DFT results

Crystal; Space group; Functional; Shear elastic modulus [GPa]; Modulus of elasticity in tension [GPa]; measured
SnSiTe3; #14; DFT (r2SCAN); 6; 15; -
RbSnTe3; #2; r2SCAN+rVV10; 6; 16; -
Li4Mn3Ti2O10; #2; r2SCAN+U; 62; 154; -
ScRhGe; P-62m; DFT (r2SCAN); 79; 202; -
Ti4CN; #14; DFT (r2SCAN); 128; 318; -
V3(P2O7)2; #14; r2SCAN+U; 47; 117; -
HfZnAl2; #123; r2SCAN+rVV10; 89; 213; -
CuNiO2; C2/m; r2SCAN+U; 71; 188; -
WC-type tantalum mononitride; -; DFT (r2SCAN); 258.1; 625; TaN (hcp): Young's modulus 575.6 GPa
Sc3Co4P4; Immm; DFT-PBEsol; 121; 298; -
HfCuGeAs; #129; DFT (r2SCAN); 75; 189; -
sulvanite-type copper vanadium telluride; #215; DFT (r2SCAN); 21; 52; -
ErFeIr; #74; DFT (r2SCAN); 67; 177; -
AuHg; #194; DFT (r2SCAN); 11; 33; -
Mg3PtAl3Ge2; P-62m; DFT-PBEsol; 46; 116; -
Zr6MnBi2; #189; r2SCAN+rVV10; 54; 138; -